Computed values

crystal	symmetry	case	method	result
Mg14NiSn	P-6m2	neutral B interstitial, 32-atom cell	rMS-RPBEl	DOS within ~0.4 eV of E_F 0.377 states/eV per atom
monoclinic ZrSnS4	P2_1/m	-	r²SCAN+D3(BJ)	calculated smallest direct gap 1.617 eV